Compound  Symmetry  Case  Method  Approximate percentage of the projected density of states at EF on Co atoms [%]  Approximate percentage of the projected density of states at EF on Si atoms [%]  Approximate percentage of the projected density of states at EF on Ni atoms [%]
CoSi₂  Fm3̄m, #225  nickel atoms randomly occupying cobalt lattice sites, defect-to-lattice-site ratio 5.8:100, corresponding to 17% of the cobalt positions  r2SCAN on PBEsol geometries  68  23  9